r2SCAN+rVV10 gives NbW3Te6Se2 (Pmm2, no. 25) an ωp of 1.47 eV, a Fermi velocity vF (rms) of 2.63 ×10⁵ m/s, a resistivity–mean free path product (ρλ) of 63.4 ×10⁻¹⁶ Ω m², a lowest plasma frequency ωp of 0.51 eV, a plasma frequency along the direction where it is highest of 2.20 eV and a product of bulk resistivity and mean free path (ρ0λ) along the optimal axis of 29.8 ×10⁻¹⁶ Ω m².

r2SCAN + spin-orbit coupling gives Pb3O(OH)2I2 (C2/m) a VB spin splitting of 0.00 meV, an α (VB spin splitting) of 0.00 eV Å, a spin splitting ΔCB of 0.00 meV and a spin-splitting parameter α of the conduction band of 0.00 eV Å.

r2SCAN+U gives CaNi2O4 (P2/c, no. 13) an energy above the convex hull of 7 meV per atom and a calculated density of 4.71 g cm⁻³.

r²SCAN gives AgPu(SO4)2 (C2/m, no. 12) an electron effective mass of 15.00 m0.

r²SCAN gives SrAgZn2Ge (Imm2, no. 44) an unscreened Drude ħω_p of 5.28 eV, a smallest eigenvalue of the unscreened plasma frequency tensor of 4.63 eV, an energy of the lowest-lying plasmon of 11.88 eV, a solar absorptance of an opaque sample of 43 %, a visible transmittance T_vis at a film thickness of 10 nm of 30 % and a spectral width of the indefinite-permittivity range of 0.00 eV.

r²SCAN predicts that BaPdPt2 (R-3m, no. 166) has a CIE L* of 80, a CIELAB a* (+ red, − green) of 0.00, a CIE 1976 b* coordinate of 5 and a CIELAB chroma C* of 5.

r²SCAN gives Hf3Mo2Au (P4/mmm, no. 123) an elastic constant C11 of 238 GPa, an elastic constant C12 of 139 GPa, an elastic constant C13 of 120 GPa, an elastic constant C33 of 228 GPa, an elastic constant C44 of 44.5 GPa and an elastic constant C66 of 53.6 GPa.

r2SCAN+U predicts that CrTiMoO6 (P42nm) has a Vzz at the Cr nucleus of 1.45 ×10²¹ V/m², an asymmetry parameter η of the Cr EFG tensor of 0.88, an unsigned quadrupole coupling constant (QCC) of Cr of 5.25 MHz, a max. NQR freq. (Cr) of 2.94 MHz, a Vzz at the Ti nucleus of 2.44 ×10²¹ V/m² and an asymmetry parameter η of the Ti EFG tensor of 0.42.

r²SCAN gives full-Heusler Rh2MnSb (Fm-3m, no. 225) a CIE L* of 70, a CIELAB a* (+ red, − green) of 0.00, a CIE 1976 b* coordinate of 1 and a CIELAB chroma C* of 1.

r²SCAN predicts that Mg2Ni2PtZn5 (P4/mbm) has an unsigned quadrupole coupling constant (QCC) of Ni of 4.26 MHz and a max. NQR freq. (Ni) of 2.19 MHz.

r²SCAN predicts that KLi3O2 (P2_1/c, no. 14) has an energy above the convex hull of 44 meV per atom, a cohesive energy of the solid of 3.61 eV per atom and a calculated density of 2.23 g cm⁻³.

r²SCAN gives La3ScIn2 (Cmmm, no. 65) an electronic DOS at the Fermi energy of 0.89 per eV per atom.

r²SCAN predicts that HgZn3O4 (Pmn2_1, no. 31) has a bulk modulus K of 134 GPa.

r²SCAN gives YSc2 (C2/m, no. 12) a d ln M/d ln V of 0.60 and a bulk modulus B of 48.6 GPa.

r²SCAN gives AuCd3 (P6_3cm, no. 185) an interband ε2 at 0.5 eV of 56, an interband ε2 at 0.75 eV of 32, an interband ε2 at 1 eV of 17, an interband ε2 at 1.25 eV of 21, an interband ε2 at 1.5 eV of 42 and an interband ε2 at 2 eV of 36.

r²SCAN gives CrN (chromium(III) nitride) (Immm, no. 71) a site-averaged Cr spin moment (incl. induced contributions) of 2.67 Bohr magnetons.

r²SCAN gives Ca3InAs2N (Immm, no. 71) a volume-normalized absorption cross section of a small nanosphere in water (400–700 nm) of 4.7 μm²/μm³ and a volume-normalized absorption cross section of a small nanosphere in water (700–1350 nm) of 2.3 μm²/μm³.

r2SCAN+rVV10 predicts that RaSeF (C2/m, no. 12) has an average Bader charge of Ra of 1.62 e, an average Bader charge of Se of -0.75 e and an average Bader charge of F of -0.88 e.

r²SCAN predicts that Mg6Ni2Ga (Immm, no. 71) has a product of resistivity and electron mean free path along the least favourable axis of 19.8 ×10⁻¹⁶ Ω m².

r²SCAN predicts that Ce3Zn11 (Immm, no. 71) has an atomic volume of 18 Å3/atom.

r²SCAN predicts that CdHPO3 (R-3) has an effective mass of electrons in the (001) plane of 0.53 m0 and an electron effective mass me* along the c direction of 0.49 m0.

r2SCAN+U+rVV10 predicts that Rb2KMnCl6 (P2_1/c, no. 14) has an average Bader charge of Rb of 0.87 e, an average Bader charge of K of 0.85 e, an average Bader charge of Mn of 1.64 e and an average Bader charge of Cl of -0.71 e.

r2SCAN+rVV10 predicts that Ag4Cl5 (P-1, no. 2) has a real relative permittivity (n² − k²) at 633 nm of 2.4 and an imaginary part of the dielectric constant at a wavelength of 633 nm of 0.86.

r2SCAN+rVV10 gives C14H10CdN2O5 (P2/c) a conduction-band effective mass along b of 3.7 m0 and an electron effective mass me* along the c direction of 8.2 m0.

r²SCAN predicts that Fr3LiIrO4 (C2/c) has a ΔEf of -1.4 eV per atom.

r²SCAN gives Ag3Au2In (C2/c) a DOS(EF) (with SOC) of 0.31 per eV per atom.

r²SCAN predicts that La2RhPt3As4 (P-4m2, no. 115) has a ΔEf of -1.0 eV per atom.

r²SCAN gives NiPtZn2 (I4/mmm) a DOS(EF) (with SOC) of 0.29 per eV per atom and a cohesive energy including spin-orbit coupling of 3.60 eV per atom.

r2SCAN+rVV10 gives Ba2Ag4SnSb3 (P-4m2) an atomic volume of 27 Å3/atom.

r²SCAN predicts that LaRhCuAl2 (P4/nmm, no. 129) has a volume-normalized absorption cross section of a small nanosphere in water (400–700 nm) of 21 μm²/μm³ and a volume-normalized absorption cross section of a small nanosphere in water (700–1350 nm) of 5.2 μm²/μm³.

r²SCAN predicts that CuNiTe4 (C2/m) has an atomic volume of 24 Å3/atom.

HSE06 predicts that Li2CdGeBr6 (R3, no. 146) has a calculated minimum direct band gap of 3.65 eV and a calculated electronic band gap Eg with SOC included of 3.36 eV.